Relaxed structures from a DFT study of interstitial B at the coincidence interface of IrAl(110) with Ta-terminated WC-type TaN(0001)

They can include metastable forms and reference structures, such as a clean host or a free molecule. Learned potentials proposed many of the starting structures, and made any amorphous part.

A periodic cell (Al54BIr54N48Ta64), relaxed in r2SCAN with the first 50 atoms held:
221
Lattice="8.9807 4.2335 0 -8.9807 8.4671 0 -0.5475 1.3397 24.128" pbc="T T T"
Ir -3.8 4.729 0.184
Ir -0.781 4.679 0.174
Ir 2.305 4.663 0.249
Al 0.721 6.828 0.224
Al 3.76 6.801 0.234
Al -5.242 6.853 0.241
Al -2.272 6.851 0.223
Ir -0.743 9.007 0.238
Ir 2.211 8.989 0.209
Al -2.178 2.548 0.258
Al 0.869 2.566 0.292
Al 3.873 2.607 0.28
Ir 5.349 4.683 0.311
Ir 8.356 4.711 0.299
Ir -6.637 8.971 0.268
Ir -3.69 8.994 0.253
Al -2.155 11.092 0.263
Al 0.787 11.089 0.253
N 6.431 4.882 20.532
N 3.621 5.139 20.525
N 0.834 5.423 20.512
N -1.95 5.707 20.502
N -4.744 5.977 20.511
N 5.324 7.54 20.527
N 2.542 7.819 20.501
N -0.244 8.087 20.492
N -3.048 8.346 20.498
N -5.87 8.606 20.514
N 1.433 10.465 20.53
N -1.383 10.711 20.544
N 0.279 13.097 20.529
N 1.943 2.751 20.558
N -0.867 3.027 20.556
N -4.211 10.957 20.553
Ta -1.684 7.385 21.946
Ta 0.398 1.987 22.042
Ta 4.907 4.146 22.007
Ta 2.093 4.402 21.99
Ta -0.686 4.708 21.983
Ta -3.432 4.993 21.979
Ta 6.559 6.486 22.028
Ta 3.816 6.78 21.996
Ta 1.089 7.094 21.966
Ta -4.498 7.653 21.966
Ta -7.346 7.911 21.991
Ta 2.78 9.493 21.986
Ta -0.026 9.739 22.005
Ta -2.857 9.975 22.02
Ta -5.717 10.211 22.03
Ta -1.227 12.38 22.002
Al -2.215 4.714 2.298
Al 0.79 4.719 2.304
Al 0.794 8.96 2.342
Al 3.774 8.952 2.32
Ir -0.683 2.602 2.401
Ir 2.324 2.599 2.43
Al 3.802 4.725 2.35
Al 6.812 4.728 2.39
Ir -0.713 6.839 2.364
Ir 2.281 6.839 2.366
Ir 5.286 6.84 2.382
Ir -6.678 6.857 2.418
Ir -3.698 6.85 2.386
Al -8.154 8.964 2.403
Al -5.163 8.967 2.392
Al -2.185 8.966 2.37
Ir -0.678 11.086 2.445
Ir -3.663 11.074 2.45
Al -2.18 2.627 4.481
Al 0.82 2.629 4.501
Al 3.82 2.628 4.519
Ir -3.675 4.739 4.47
Ir -0.681 4.738 4.469
Ir 2.312 4.744 4.488
Ir 5.306 4.746 4.509
Ir 8.306 4.747 4.527
Al -5.168 6.856 4.495
Al -2.175 6.852 4.471
Al 0.817 6.851 4.465
Al 3.805 6.857 4.471
Ir -6.66 8.977 4.528
Ir -3.665 8.971 4.515
Ir -0.669 8.968 4.496
Ir 2.315 8.971 4.485
Al -2.168 11.094 4.523
Al 0.821 11.094 4.516
Ir -0.674 2.636 6.604
Ir 2.323 2.65 6.62
Al -2.158 4.754 6.58
Al 0.829 4.753 6.592
Al 3.817 4.756 6.614
Al 6.795 4.755 6.614
Ir -6.649 6.871 6.612
Ir -3.647 6.873 6.581
Ir -0.652 6.869 6.578
Ir 2.332 6.873 6.596
Ir 5.316 6.87 6.592
Al -8.148 8.991 6.633
Al -5.161 8.992 6.624
Al -2.133 8.989 6.592
Al 0.845 8.991 6.605
Al 3.835 8.992 6.588
Ir -3.66 11.109 6.627
Ir -0.665 11.108 6.629
Al -2.171 2.667 8.742
Ir -3.63 4.775 8.663
Ir -0.646 4.774 8.676
Ir 2.327 4.769 8.72
Ir 5.307 4.781 8.731
Ir 8.275 4.77 8.706
Al -5.112 6.9 8.719
Al -2.107 6.88 8.705
Al 0.868 6.894 8.719
Al 3.844 6.899 8.732
Ir -6.651 9.016 8.7
Ir -3.597 9.001 8.662
Ir -0.624 8.995 8.701
Ir 2.369 9.019 8.698
Al 0.813 2.646 8.753
Al 3.824 2.649 8.773
Al -2.167 11.117 8.797
Al 0.835 11.129 8.776
Ir -3.541 6.887 10.79
Ir -0.553 6.9 10.835
Ir -6.562 6.982 10.79
Al -8.45 8.984 10.845
Al -4.814 9.035 10.775
Ir 2.268 2.611 10.869
Ir -0.714 2.728 10.877
Al -2.111 4.819 10.864
Al 0.845 4.782 10.872
Al 3.77 4.814 10.889
Al 6.732 4.837 10.901
Ir 2.383 6.948 10.858
Ir 5.316 6.984 10.875
Al -2.043 8.957 10.859
Al 0.958 9.049 10.85
Al 3.899 9.079 10.855
Ir -0.702 11.079 10.897
Ir -3.712 11.201 10.917
B -6.589 9.008 11.795
Ta 0.541 2.014 13.24
Ta -0.66 4.684 13.243
Ta -3.529 4.942 13.237
Ta 6.686 6.53 13.239
Ta 3.826 6.758 13.221
Ta 0.962 6.99 13.205
Ta -1.893 7.245 13.209
Ta -4.696 7.54 13.211
Ta 5.031 4.205 13.298
Ta 2.205 4.436 13.269
Ta 2.595 9.428 13.255
Ta -0.179 9.671 13.28
Ta -2.903 9.999 13.267
Ta -5.629 10.285 13.307
Ta -1.186 12.363 13.315
Ta -7.479 7.798 13.357
N 1.984 2.774 14.737
N -0.821 3.015 14.695
N 3.664 5.149 14.745
N 0.836 5.398 14.721
N -1.999 5.654 14.71
N -4.821 5.923 14.713
N 5.323 7.507 14.693
N 2.494 7.756 14.69
N -0.328 8.014 14.693
N -3.129 8.306 14.695
N -5.922 8.587 14.744
N 6.473 4.895 14.767
N -8.707 8.858 14.789
N 1.359 10.39 14.774
N -1.418 10.702 14.76
N -4.185 10.989 14.764
Ta 1.015 7.067 16.149
Ta -1.797 7.332 16.147
Ta 0.469 2.057 16.181
Ta 4.961 4.175 16.195
Ta 2.151 4.433 16.174
Ta -0.662 4.692 16.154
Ta -3.476 4.955 16.15
Ta 6.642 6.554 16.17
Ta 3.83 6.812 16.158
Ta -4.599 7.605 16.157
Ta -7.4 7.868 16.205
Ta 2.699 9.446 16.165
Ta -0.111 9.71 16.182
Ta -2.908 9.984 16.181
Ta -5.707 10.258 16.192
Ta -1.22 12.373 16.205
N 1.958 2.766 17.641
N -0.848 3.029 17.631
N 6.45 4.886 17.648
N 3.641 5.146 17.635
N 0.833 5.406 17.618
N -1.972 5.67 17.607
N -4.777 5.938 17.612
N 5.326 7.526 17.62
N 2.521 7.788 17.612
N -0.286 8.05 17.609
N -3.093 8.319 17.613
N -5.895 8.586 17.632
N -8.705 8.856 17.649
N 1.398 10.434 17.63
N -1.409 10.702 17.639
N -4.213 10.969 17.643
Ta 0.46 2.058 19.101
Ta 4.95 4.171 19.101
Ta 2.143 4.434 19.087
Ta -0.659 4.701 19.075
Ta -3.459 4.971 19.069
Ta 6.634 6.556 19.091
Ta 3.833 6.821 19.077
Ta 1.034 7.088 19.062
Ta -1.767 7.355 19.057
Ta -4.572 7.62 19.07
Ta -7.385 7.884 19.095
Ta 2.722 9.473 19.075
Ta -0.084 9.737 19.084
Ta -2.894 9.998 19.09
Ta -5.707 10.261 19.098
Ta -1.219 12.378 19.104

A periodic cell (Al54BIr54N48Ta64), relaxed in r2SCAN with the first 50 atoms held:
221
Lattice="8.9807 4.2335 0 -8.9807 8.4671 0 -0.5475 1.3397 24.128" pbc="T T T"
Ir -3.8 4.729 0.184
Ir -0.781 4.679 0.174
Ir 2.305 4.663 0.249
Al 0.721 6.828 0.224
Al 3.76 6.801 0.234
Al -5.242 6.853 0.241
Al -2.272 6.851 0.223
Ir -0.743 9.007 0.238
Ir 2.211 8.989 0.209
Al -2.178 2.548 0.258
Al 0.869 2.566 0.292
Al 3.873 2.607 0.28
Ir 5.349 4.683 0.311
Ir 8.356 4.711 0.299
Ir -6.637 8.971 0.268
Ir -3.69 8.994 0.253
Al -2.155 11.092 0.263
Al 0.787 11.089 0.253
N 6.431 4.882 20.532
N 3.621 5.139 20.525
N 0.834 5.423 20.512
N -1.95 5.707 20.502
N -4.744 5.977 20.511
N 5.324 7.54 20.527
N 2.542 7.819 20.501
N -0.244 8.087 20.492
N -3.048 8.346 20.498
N -5.87 8.606 20.514
N 1.433 10.465 20.53
N -1.383 10.711 20.544
N 0.279 13.097 20.529
N 1.943 2.751 20.558
N -0.867 3.027 20.556
N -4.211 10.957 20.553
Ta -1.684 7.385 21.946
Ta 0.398 1.987 22.042
Ta 4.907 4.146 22.007
Ta 2.093 4.402 21.99
Ta -0.686 4.708 21.983
Ta -3.432 4.993 21.979
Ta 6.559 6.486 22.028
Ta 3.816 6.78 21.996
Ta 1.089 7.094 21.966
Ta -4.498 7.653 21.966
Ta -7.346 7.911 21.991
Ta 2.78 9.493 21.986
Ta -0.026 9.739 22.005
Ta -2.857 9.975 22.02
Ta -5.717 10.211 22.03
Ta -1.227 12.38 22.002
Al -2.243 4.675 2.296
Al 0.762 4.679 2.302
Al 0.762 8.92 2.343
Al 3.744 8.912 2.318
Ir -0.713 2.562 2.401
Ir 2.292 2.557 2.43
Al 3.776 4.684 2.351
Al 6.783 4.686 2.392
Ir -6.712 6.816 2.417
Ir -3.73 6.81 2.386
Ir -0.744 6.799 2.363
Ir 2.251 6.799 2.364
Ir 5.258 6.8 2.382
Al -8.187 8.922 2.403
Al -5.196 8.925 2.392
Al -2.216 8.925 2.37
Ir -0.712 11.044 2.446
Ir -3.695 11.03 2.45
Al -2.233 2.552 4.481
Al 0.761 2.555 4.499
Al 3.759 2.554 4.516
Ir -3.734 4.669 4.467
Ir -0.741 4.668 4.466
Ir 2.253 4.67 4.481
Ir 5.25 4.671 4.509
Ir 8.245 4.673 4.531
Al -5.235 6.782 4.496
Al -2.241 6.781 4.475
Al 0.754 6.782 4.462
Al 3.751 6.784 4.465
Ir -6.729 8.901 4.527
Ir -3.731 8.897 4.517
Ir -0.739 8.898 4.5
Ir 2.251 8.902 4.482
Al -2.229 11.019 4.528
Al 0.757 11.018 4.521
Ir -0.749 2.532 6.611
Ir 2.233 2.538 6.619
Al 6.728 4.65 6.629
Al -2.241 4.653 6.577
Al 0.748 4.659 6.582
Al 3.738 4.657 6.602
Ir -6.749 6.766 6.625
Ir -3.753 6.769 6.59
Ir -0.75 6.771 6.572
Ir 2.249 6.777 6.571
Ir 5.244 6.766 6.583
Al -8.248 8.882 6.643
Al -5.275 8.884 6.606
Al -2.248 8.887 6.613
Al 0.739 8.889 6.606
Al 3.753 8.888 6.577
Ir -3.757 11.006 6.626
Ir -0.759 11.008 6.639
Al -2.246 2.53 8.736
Ir -3.734 4.625 8.66
Ir 5.217 4.649 8.717
Ir -0.742 4.652 8.663
Ir 2.236 4.662 8.681
Al -2.267 6.754 8.697
Al 0.758 6.767 8.693
Al 3.756 6.76 8.709
Ir -6.791 8.868 8.746
Ir -3.828 8.87 8.664
Ir -0.774 8.867 8.683
Ir 2.261 8.866 8.671
Al 0.723 2.529 8.762
Al 3.686 2.531 8.774
Ir 8.192 4.623 8.763
Al -5.268 6.746 8.761
Al -2.301 10.973 8.784
Al 0.709 10.971 8.818
Ir -0.738 6.784 10.735
Al -2.598 8.824 10.748
Al -2.188 4.654 10.838
Ir -3.742 6.665 10.794
Ir 2.293 6.764 10.826
Al 3.818 8.83 10.838
Al 0.967 8.869 10.816
Ir -0.782 2.574 10.876
Ir 2.151 2.582 10.9
Al 6.67 4.631 10.896
Al 0.731 4.689 10.855
Al 3.69 4.665 10.876
Ir 5.261 6.776 10.862
Al -8.343 8.855 10.909
Al -5.359 8.868 10.885
Ir -0.904 10.856 10.932
Ir -3.882 11.022 10.907
Ir 2.227 10.963 10.906
B -0.839 8.651 11.819
Ta 0.544 2.079 13.236
Ta 2.176 4.496 13.244
Ta -0.691 4.728 13.239
Ta -3.511 4.932 13.234
Ta 6.682 6.533 13.223
Ta 3.808 6.782 13.213
Ta 0.933 7.069 13.201
Ta -2.787 10.015 13.248
Ta 5.047 4.221 13.266
Ta -1.862 7.31 13.267
Ta -4.549 7.618 13.266
Ta -7.278 7.946 13.303
Ta 2.722 9.479 13.287
Ta -5.603 10.316 13.254
Ta -1.096 12.431 13.303
Ta 0.006 9.829 13.375
N 2.009 2.808 14.707
N -0.818 3.05 14.699
N 6.507 4.918 14.743
N 3.674 5.177 14.723
N 0.84 5.449 14.709
N -1.977 5.681 14.734
N -4.762 5.962 14.738
N 5.336 7.524 14.695
N 2.517 7.803 14.696
N -0.274 8.095 14.739
N -3.062 8.364 14.748
N -4.145 11.015 14.708
N -5.84 8.645 14.759
N -8.636 8.906 14.76
N 1.472 10.498 14.787
N -1.355 10.765 14.77
Ta 0.496 2.091 16.172
Ta 4.987 4.202 16.172
Ta 2.17 4.464 16.157
Ta -0.64 4.721 16.155
Ta -3.447 4.979 16.159
Ta 6.663 6.576 16.164
Ta 3.85 6.835 16.155
Ta 1.043 7.106 16.155
Ta -1.76 7.37 16.172
Ta -4.558 7.641 16.178
Ta -7.354 7.917 16.198
Ta 2.739 9.483 16.181
Ta -0.063 9.76 16.205
Ta -2.869 10.028 16.178
Ta -5.673 10.296 16.174
Ta -1.182 12.411 16.195
N 1.979 2.789 17.631
N -0.832 3.049 17.627
N 6.468 4.904 17.639
N 3.658 5.162 17.624
N 0.851 5.426 17.616
N -1.953 5.691 17.614
N -4.752 5.962 17.622
N 5.343 7.542 17.619
N 2.541 7.809 17.617
N -0.261 8.078 17.62
N -3.066 8.351 17.624
N -5.868 8.618 17.635
N -8.68 8.881 17.645
N 1.428 10.468 17.64
N -1.385 10.733 17.643
N -4.19 10.993 17.635
Ta 0.471 2.071 19.096
Ta 4.961 4.183 19.093
Ta 2.153 4.446 19.081
Ta -0.648 4.712 19.075
Ta -3.447 4.981 19.073
Ta 6.644 6.566 19.088
Ta 3.843 6.83 19.075
Ta 1.046 7.099 19.065
Ta -1.754 7.368 19.063
Ta -4.559 7.635 19.076
Ta -7.372 7.9 19.094
Ta 2.735 9.485 19.08
Ta -0.07 9.752 19.089
Ta -2.881 10.014 19.09
Ta -5.695 10.275 19.094
Ta -1.207 12.392 19.1

A slab (Al54BIr54N48Ta64), relaxed in r2SCAN with the first 50 atoms held:
221
Lattice="8.9807 4.2335 0 -8.9807 8.4671 0 0 0 34.85" pbc="T T F"
N -1.95 5.707 13.745
N 2.542 7.819 13.743
N -0.244 8.087 13.735
N -3.048 8.346 13.741
N 0.279 0.396 13.771
N 4.77 2.49 13.796
N 1.943 2.751 13.801
N -0.867 3.027 13.798
N 6.431 4.882 13.774
N 3.621 5.139 13.768
N 0.834 5.423 13.755
N -4.744 5.977 13.754
N 5.324 7.54 13.77
N -5.87 8.606 13.757
N 1.433 10.465 13.773
N -1.383 10.711 13.787
Ta 7.754 3.913 15.245
Ta 4.907 4.146 15.25
Ta 2.093 4.402 15.232
Ta -0.686 4.708 15.226
Ta -3.432 4.993 15.222
Ta 3.816 6.78 15.239
Ta 1.089 7.094 15.209
Ta -1.684 7.385 15.189
Ta -4.498 7.653 15.209
Ta -7.346 7.911 15.234
Ta 2.78 9.493 15.228
Ta -0.026 9.739 15.248
Ta 3.264 1.744 15.273
Ta 0.398 1.987 15.285
Ta 6.559 6.486 15.271
Ta -2.857 9.975 15.262
Ir -1.328 6.019 17.545
Ir 1.797 1.844 17.639
Al -2.725 3.888 17.629
Al 6.279 3.965 17.634
Ir 1.757 6.003 17.62
Ir -4.348 6.069 17.555
Al 3.213 8.14 17.605
Al -5.789 8.193 17.612
Al -2.82 8.19 17.594
Al 0.174 8.168 17.595
Ir -4.238 10.334 17.624
Ir -1.291 10.347 17.609
Ir 1.663 10.329 17.58
Al 0.239 12.428 17.623
Ir -1.173 1.817 17.67
Al 0.322 3.906 17.663
Al 3.326 3.947 17.651
Ir 4.801 6.023 17.682
B 1.792 1.064 5.118
Ta 3.316 1.822 6.489
Ta 0.437 2.093 6.489
Ta -2.346 2.339 6.509
Ta 7.742 3.911 6.502
Ta 4.962 4.182 6.515
Ta 2.154 4.483 6.503
Ta -0.658 4.718 6.509
Ta -3.45 4.982 6.507
Ta 3.838 6.832 6.5
Ta 1.037 7.101 6.507
Ta -1.769 7.356 6.497
Ta -4.554 7.613 6.495
Ta -7.388 7.846 6.492
Ta 2.724 9.473 6.507
Ta -0.08 9.735 6.501
Ta -2.884 10.01 6.512
N 0.28 0.395 7.964
N 4.793 2.526 7.985
N 1.966 2.78 7.966
N -0.859 3.057 7.984
N 6.452 4.893 7.981
N 3.648 5.164 7.98
N 0.846 5.429 7.979
N -1.958 5.688 7.981
N -4.76 5.952 7.974
N 5.334 7.539 7.98
N 2.534 7.808 7.979
N -0.274 8.072 7.974
N -3.078 8.332 7.971
N -5.886 8.598 7.962
N 1.405 10.428 7.98
N -1.401 10.715 7.977
Ta 3.279 1.801 9.41
Ta 0.472 2.064 9.411
Ta -2.335 2.326 9.417
Ta 7.773 3.918 9.414
Ta 4.962 4.181 9.42
Ta 2.156 4.442 9.412
Ta -0.648 4.709 9.413
Ta -3.453 4.975 9.41
Ta 3.842 6.827 9.411
Ta 1.038 7.092 9.407
Ta -1.767 7.357 9.403
Ta -4.576 7.624 9.403
Ta -7.383 7.889 9.406
Ta 2.724 9.475 9.41
Ta -0.085 9.74 9.41
Ta -2.892 10.003 9.416
N 0.284 0.394 10.871
N 4.773 2.51 10.874
N 1.964 2.77 10.872
N -0.842 3.035 10.874
N 6.455 4.888 10.877
N 3.647 5.152 10.874
N 0.845 5.418 10.867
N -1.959 5.687 10.862
N -4.762 5.956 10.861
N 5.335 7.536 10.87
N 2.534 7.805 10.862
N -0.269 8.073 10.858
N -3.078 8.336 10.859
N -5.889 8.6 10.863
N 1.413 10.455 10.863
N -1.396 10.717 10.869
Ta 3.278 1.799 12.333
Ta 0.464 2.061 12.337
Ta -2.342 2.325 12.335
Ta 7.767 3.916 12.336
Ta 4.954 4.175 12.337
Ta 2.148 4.438 12.328
Ta -0.653 4.706 12.322
Ta -3.453 4.978 12.318
Ta 3.838 6.826 12.323
Ta 1.041 7.096 12.31
Ta -1.759 7.364 12.304
Ta -4.567 7.629 12.313
Ta -7.38 7.892 12.326
Ta 2.728 9.482 12.318
Ta -0.077 9.748 12.322
Ta -2.888 10.007 12.329
Al -5.768 6.037 19.7
Al -2.776 6.035 19.68
Al 0.229 6.04 19.684
Al 3.242 6.045 19.73
Ir -1.275 8.157 19.735
Ir 1.72 8.159 19.737
Al -2.746 10.282 19.748
Al 0.231 10.277 19.723
Al 0.266 1.815 19.779
Al 3.255 1.817 19.769
Ir -1.245 3.923 19.771
Ir 1.762 3.918 19.798
Ir 4.756 3.924 19.818
Ir 7.74 3.936 19.812
Al 6.251 6.048 19.768
Ir -7.241 8.174 19.784
Ir -4.259 8.168 19.756
Ir 4.725 8.161 19.754
Ir -4.253 6.043 21.842
Ir -1.259 6.044 21.838
Ir -1.248 1.816 21.889
Ir 1.748 1.808 21.89
Al -2.753 3.932 21.868
Al 0.247 3.932 21.881
Al 3.246 3.928 21.895
Al 6.239 3.925 21.9
Ir 1.737 6.046 21.851
Ir 4.735 6.049 21.874
Al -5.743 8.155 21.879
Al -2.754 8.152 21.865
Al 0.237 8.154 21.856
Al 3.23 8.16 21.859
Ir -4.24 10.268 21.883
Ir -1.252 10.267 21.867
Ir 1.737 10.272 21.852
Al 0.248 12.391 21.893
Al 0.246 1.809 24.011
Al 3.241 1.805 24.01
Ir -1.254 3.93 23.966
Ir 1.742 3.928 23.973
Ir 4.737 3.924 23.979
Ir 7.73 3.921 23.979
Al -5.744 6.039 23.988
Al -2.751 6.041 23.984
Al 0.241 6.043 23.986
Al 3.234 6.045 23.994
Al 6.23 6.045 24.005
Ir -7.239 8.153 23.974
Ir -4.246 8.152 23.967
Ir -1.254 8.154 23.959
Ir 1.738 8.158 23.956
Ir 4.731 8.162 23.961
Al -2.747 10.27 24.005
Al 0.245 10.27 23.996
Ir -1.253 1.808 26.049
Ir -4.247 6.039 26.039
Ir -1.254 6.041 26.038
Ir 1.739 6.043 26.04
Ir 4.732 6.042 26.045
Ir -1.252 10.27 26.047
Ir 1.741 10.271 26.042
Ir 1.742 1.806 26.052
Al -2.751 3.925 26.139
Al 0.243 3.926 26.143
Al 3.237 3.925 26.147
Al -5.742 8.154 26.145
Al -2.75 8.154 26.14
Al 0.243 8.155 26.138
Al 3.236 8.158 26.137
Ir -4.245 10.271 26.051
Al 0.245 12.388 26.148
Al 6.231 3.923 26.151
Ir -1.255 3.923 28.124
Ir 1.739 3.924 28.127
Ir 4.733 3.923 28.13
Ir 7.729 3.922 28.13
Ir -7.239 8.154 28.129
Ir -4.245 8.153 28.127
Ir -1.253 8.154 28.123
Ir 1.742 8.156 28.122
Ir 4.732 8.156 28.122
Al 0.244 1.806 28.35
Al -5.742 6.038 28.344
Al -2.75 6.038 28.341
Al 0.243 6.04 28.342
Al 3.235 6.04 28.344
Al 6.23 6.04 28.347
Al 0.245 10.271 28.348
Al 3.238 1.805 28.351
Al -2.748 10.272 28.351

A slab (Al54BIr54N48Ta64), relaxed in r2SCAN with the first 50 atoms held:
221
Lattice="8.9807 4.2335 0 -8.9807 8.4671 0 0 0 34.85" pbc="T T F"
N -1.95 5.707 13.745
N 2.542 7.819 13.743
N -0.244 8.087 13.735
N -3.048 8.346 13.741
N 0.279 0.396 13.771
N 4.77 2.49 13.796
N 1.943 2.751 13.801
N -0.867 3.027 13.798
N 6.431 4.882 13.774
N 3.621 5.139 13.768
N 0.834 5.423 13.755
N -4.744 5.977 13.754
N 5.324 7.54 13.77
N -5.87 8.606 13.757
N 1.433 10.465 13.773
N -1.383 10.711 13.787
Ta 7.754 3.913 15.245
Ta 4.907 4.146 15.25
Ta 2.093 4.402 15.232
Ta -0.686 4.708 15.226
Ta -3.432 4.993 15.222
Ta 3.816 6.78 15.239
Ta 1.089 7.094 15.209
Ta -1.684 7.385 15.189
Ta -4.498 7.653 15.209
Ta -7.346 7.911 15.234
Ta 2.78 9.493 15.228
Ta -0.026 9.739 15.248
Ta 3.264 1.744 15.273
Ta 0.398 1.987 15.285
Ta 6.559 6.486 15.271
Ta -2.857 9.975 15.262
Ir -1.328 6.019 17.545
Ir 1.797 1.844 17.639
Al -2.725 3.888 17.629
Al 6.279 3.965 17.634
Ir 1.757 6.003 17.62
Ir -4.348 6.069 17.555
Al 3.213 8.14 17.605
Al -5.789 8.193 17.612
Al -2.82 8.19 17.594
Al 0.174 8.168 17.595
Ir -4.238 10.334 17.624
Ir -1.291 10.347 17.609
Ir 1.663 10.329 17.58
Al 0.239 12.428 17.623
Ir -1.173 1.817 17.67
Al 0.322 3.906 17.663
Al 3.326 3.947 17.651
Ir 4.801 6.023 17.682
B 1.388 10.496 5.06
Ta 3.28 1.827 6.513
Ta 0.471 2.098 6.518
Ta -2.319 2.314 6.51
Ta 7.796 3.9 6.507
Ta 4.982 4.18 6.509
Ta 2.159 4.477 6.507
Ta -0.639 4.727 6.502
Ta -3.439 4.966 6.506
Ta 3.86 6.817 6.511
Ta 1.042 7.129 6.5
Ta -1.799 7.347 6.505
Ta -4.615 7.61 6.502
Ta -7.388 7.925 6.476
Ta 2.732 9.468 6.455
Ta -0.118 9.734 6.462
Ta -2.924 9.993 6.514
N 0.273 0.412 7.996
N 4.771 2.517 7.988
N 1.968 2.79 7.988
N -0.836 3.046 7.987
N 6.465 4.888 7.978
N 3.658 5.159 7.983
N 0.847 5.433 7.973
N -1.96 5.686 7.979
N -4.752 5.959 7.981
N 5.344 7.534 7.982
N 2.531 7.788 7.982
N -0.283 8.054 7.979
N -3.095 8.331 7.972
N -5.881 8.615 7.99
N 1.408 10.451 7.967
N -1.415 10.724 7.987
Ta 3.279 1.803 9.42
Ta 0.473 2.066 9.422
Ta -2.331 2.327 9.418
Ta 7.77 3.917 9.416
Ta 4.965 4.18 9.418
Ta 2.158 4.448 9.414
Ta -0.647 4.712 9.41
Ta -3.453 4.973 9.409
Ta 3.844 6.826 9.413
Ta 1.037 7.093 9.403
Ta -1.77 7.358 9.404
Ta -4.577 7.623 9.406
Ta -7.384 7.889 9.404
Ta 2.721 9.475 9.393
Ta -0.086 9.741 9.396
Ta -2.894 10.005 9.415
N 0.284 0.394 10.877
N 4.774 2.511 10.878
N 1.964 2.775 10.881
N -0.843 3.038 10.878
N 6.456 4.888 10.88
N 3.65 5.152 10.876
N 0.844 5.421 10.867
N -1.959 5.686 10.863
N -4.764 5.953 10.86
N 5.336 7.535 10.873
N 2.534 7.806 10.861
N -0.27 8.074 10.857
N -3.08 8.336 10.862
N -5.89 8.599 10.868
N 1.412 10.453 10.858
N -1.396 10.716 10.87
Ta 3.278 1.799 12.336
Ta 0.465 2.061 12.34
Ta -2.342 2.325 12.335
Ta 7.767 3.916 12.336
Ta 4.955 4.175 12.338
Ta 2.148 4.439 12.329
Ta -0.653 4.707 12.321
Ta -3.453 4.978 12.316
Ta 3.838 6.827 12.322
Ta 1.041 7.097 12.308
Ta -1.76 7.364 12.303
Ta -4.567 7.629 12.313
Ta -7.38 7.891 12.325
Ta 2.727 9.482 12.312
Ta -0.076 9.747 12.317
Ta -2.887 10.007 12.328
Al -5.768 6.038 19.7
Al -2.776 6.035 19.68
Al 0.229 6.04 19.685
Al 3.242 6.046 19.731
Ir -1.275 8.158 19.735
Ir 1.72 8.159 19.738
Al -2.746 10.283 19.749
Al 0.231 10.278 19.723
Al 0.267 1.815 19.779
Al 3.255 1.817 19.77
Ir -1.245 3.923 19.772
Ir 1.762 3.918 19.798
Ir 4.756 3.924 19.818
Ir 7.74 3.936 19.812
Al 6.251 6.048 19.768
Ir -7.24 8.174 19.785
Ir -4.259 8.169 19.756
Ir 4.725 8.161 19.754
Ir -4.252 6.044 21.843
Ir -1.258 6.045 21.839
Ir -1.248 1.817 21.889
Ir 1.748 1.81 21.891
Al -2.753 3.933 21.869
Al 0.247 3.933 21.882
Al 3.246 3.929 21.896
Al 6.239 3.926 21.9
Ir 1.737 6.047 21.852
Ir 4.735 6.05 21.875
Al -5.743 8.156 21.88
Al -2.754 8.153 21.866
Al 0.237 8.155 21.856
Al 3.23 8.161 21.859
Ir -4.24 10.269 21.884
Ir -1.251 10.268 21.868
Ir 1.737 10.273 21.852
Al 0.248 12.392 21.893
Al 0.247 1.81 24.011
Al 3.242 1.807 24.011
Ir -1.253 3.931 23.967
Ir 1.742 3.93 23.974
Ir 4.738 3.926 23.98
Ir 7.731 3.923 23.98
Al -5.743 6.041 23.989
Al -2.751 6.043 23.985
Al 0.241 6.045 23.986
Al 3.235 6.046 23.995
Al 6.231 6.046 24.006
Ir -7.238 8.155 23.975
Ir -4.246 8.154 23.968
Ir -1.253 8.156 23.96
Ir 1.739 8.16 23.957
Ir 4.732 8.164 23.962
Al -2.747 10.271 24.006
Al 0.245 10.272 23.997
Ir -4.246 6.041 26.041
Ir -1.253 6.043 26.039
Ir 1.74 6.045 26.041
Ir 4.733 6.044 26.047
Ir -1.251 10.273 26.048
Ir 1.742 10.273 26.044
Ir -1.252 1.81 26.051
Ir 1.742 1.808 26.053
Al -2.75 3.928 26.14
Al 0.244 3.928 26.143
Al 3.238 3.927 26.148
Al -5.741 8.156 26.146
Al -2.748 8.156 26.141
Al 0.244 8.158 26.138
Al 3.237 8.16 26.137
Ir -4.244 10.273 26.053
Al 0.246 12.391 26.149
Al 6.233 3.925 26.151
Ir -1.254 3.927 28.125
Ir 1.74 3.926 28.127
Ir 4.734 3.925 28.13
Ir 7.73 3.924 28.131
Ir -7.238 8.156 28.129
Ir -4.244 8.156 28.127
Ir -1.251 8.157 28.124
Ir 1.742 8.159 28.122
Ir 4.734 8.159 28.123
Al -5.742 6.041 28.344
Al -2.749 6.041 28.342
Al 0.244 6.043 28.342
Al 3.236 6.043 28.345
Al 6.231 6.043 28.348
Al 0.246 10.274 28.348
Al 0.245 1.809 28.35
Al 3.239 1.808 28.351
Al -2.747 10.274 28.351
